First-principles data

When RhCuO2 (space group P63/mmc) is calculated with HSE06 hybrid DFT, the lattice thermal conductivity in its best direction at 300 K by the Boltzmann equation in HSE06 is 110.15 W/(m K).
We ran HSE06 hybrid DFT on Si2TeS3 (space group C2) (temperature: 300) and found that its lattice thermal conductivity in its best direction at 300 K by the Boltzmann equation in HSE06 is 9.76 W/(m K), its mean lattice thermal conductivity with one isotope of each element at 300 K by the Boltzmann equation in HSE06 is 8.01 W/(m K), its share of the heat-carrying phonons' scattering that is by four-phonon collisions at 300 K by the Boltzmann equation in HSE06 is 11.5 %, its free path beyond which half of the heat is carried at 300 K by the Boltzmann equation in HSE06 is 59.0 nm, its lattice thermal conductivity along a at 300 K by the Boltzmann equation in HSE06 is 7.39 W/(m K) and its lattice thermal conductivity along b at 300 K by the Boltzmann equation in HSE06 is 6.33 W/(m K).
We ran HSE06 hybrid DFT on ZnGeN2 (space group Pmc21) (temperature: 300) and found that its lattice thermal conductivity in its best direction at 300 K by the Boltzmann equation in HSE06 is 87.99 W/(m K), its mean lattice thermal conductivity with one isotope of each element at 300 K by the Boltzmann equation in HSE06 is 83.96 W/(m K), its share of the heat-carrying phonons' scattering that is by four-phonon collisions at 300 K by the Boltzmann equation in HSE06 is 3.8 %, its free path beyond which half of the heat is carried at 300 K by the Boltzmann equation in HSE06 is 418.3 nm, its lattice thermal conductivity along a at 300 K by the Boltzmann equation in HSE06 is 87.99 W/(m K) and its lattice thermal conductivity along b at 300 K by the Boltzmann equation in HSE06 is 62.08 W/(m K).
When VSnMgO3F3 (space group P21) (temperature: 300) is calculated with HSE06 hybrid DFT (remark: without scattering by spins), the lattice thermal conductivity in its best direction at 300 K by the Boltzmann equation in HSE06 is 17.01 W/(m K), the mean lattice thermal conductivity with one isotope of each element at 300 K by the Boltzmann equation in HSE06 is 9.89 W/(m K), the lattice thermal conductivity along a at 300 K by the Boltzmann equation in HSE06 is 4.59 W/(m K), the lattice thermal conductivity along b at 300 K by the Boltzmann equation in HSE06 is 7.75 W/(m K) and the lattice thermal conductivity along c at 300 K by the Boltzmann equation in HSE06 is 17.01 W/(m K).
We ran HSE06 hybrid DFT on La2O4 (space group C2/m) and found that its lattice thermal conductivity in its best direction at 300 K by the Boltzmann equation in HSE06 is 9.19 W/(m K).
We ran HSE06 hybrid DFT on Cu3Ag3SrBa2Si3Te12 (space group P1) (temperature: 300) and found that its lattice thermal conductivity in its best direction at 300 K by the Boltzmann equation in HSE06 is 0.43 W/(m K), its mean lattice thermal conductivity with one isotope of each element at 300 K by the Boltzmann equation in HSE06 is 0.41 W/(m K), its share of the heat-carrying phonons' scattering that is by four-phonon collisions at 300 K by the Boltzmann equation in HSE06 is 15.2 %, its free path beyond which half of the heat is carried at 300 K by the Boltzmann equation in HSE06 is 24.8 nm, its lattice thermal conductivity along a at 300 K by the Boltzmann equation in HSE06 is 0.43 W/(m K) and its lattice thermal conductivity along b at 300 K by the Boltzmann equation in HSE06 is 0.40 W/(m K).
When V3AlO6F2 (space group Pmma) (temperature: 300) is calculated with HSE06 hybrid DFT (remark: without scattering by spins), the lattice thermal conductivity in its best direction at 300 K by the Boltzmann equation in HSE06 is 33.36 W/(m K), the mean lattice thermal conductivity with one isotope of each element at 300 K by the Boltzmann equation in HSE06 is 19.25 W/(m K), the lattice thermal conductivity along a at 300 K by the Boltzmann equation in HSE06 is 19.94 W/(m K), the lattice thermal conductivity along b at 300 K by the Boltzmann equation in HSE06 is 33.36 W/(m K) and the lattice thermal conductivity along c at 300 K by the Boltzmann equation in HSE06 is 4.32 W/(m K).
We ran HSE06 hybrid DFT on NaZnSb (space group Pnma) and found that its lattice thermal conductivity in its best direction at 300 K by the Boltzmann equation in HSE06 is 1.77 W/(m K).